Computed values

Within transition-state theory on r2SCAN+rVV10, the reaction Si-CH3 + H2S → Si-SH + CH4 of one molecule with one Si-CH3 bond in hydrogenated a-SiC containing 42 atom % H (Si$_{40}$C$_{44}$H$_{60}$ supercell) (at one 1.85 Å bond chosen for a low-lying TS, where the attacked Si has 4 C neighbors and the leaving C has 3 H and 1 Si, at 105°, 111° and 116° to the bond) (remark: not checked against measurements; the glass is a bond-switching model; no tunnelling or back reaction) is found to have a log10 prefactor (s⁻¹, incl. ZPE term, 900 °C) of 13.0.